First-principles data

Task: estimate the SevenNet-l3i5 (machine-learned potential) result for PbS2SeZr [Pm] (remark: doubtful: it includes the strain energy of another functional's geometry).
Answer: mixing enthalpy with respect to R3m PbZrS3 and R3m PbZrSe3 -3.145 meV/atom